First-principles data

Q: What does PBEsol give for B grain-boundary diffusion in the Σ = 11 (113)[1-10] symmetric tilt GB of FCC Cu (remark: the same calculation in r2SCAN missed its lab check)?
A: The energy of the substitutional B above the most stable state of B there is 0.98 eV and the energy of the interstitial B above the most stable state of B there is 0.00 eV.

Task: estimate the PBEsol result for B diffusion along the Σ3 (112)[1-10] symmetric tilt grain boundary in fcc Rh (remark: the same calculation in r2SCAN missed its lab check).
Answer: energy of the substitutional B above the most stable state of B there 1.40 eV and energy of the interstitial B above the most stable state of B there 0.00 eV